Simulation summary

* BaSrMnWO6 (#216): DFT-HSE06 theoretical lowest direct bandgap 3.03 eV, theoretical band gap including spin-orbit coupling 3.00 eV
* monoclinic K<sub>3</sub>Sc<sub>2</sub>RhO<sub>6</sub> (C2/m, monoclinic): DFT-HSE06 theoretical lowest direct bandgap 4.02 eV, theoretical band gap including spin-orbit coupling 3.92 eV